DFT results

HSE06 on r2SCAN geometries gives an O atom (bonded to 2 In and 1 Ga; 3.57 Å from the defect) at an O vacancy holding two H (charge 0; as two H on metals; the missing O was bonded to 1 In, 1 Ga and 1 Zn; nearest metals Ga at 2.0 Å, Zn at 2.2 Å, In at 2.2 Å, Ga at 3.0 Å and Zn at 3.7 Å) in low-density a-InGaZnO4 (ρ = 4.75 g/cm³) (remark: such values missed their lab check; a learned potential made the glass) a ¹⁷O quadrupolar coupling constant C_Q of 5.84 MHz.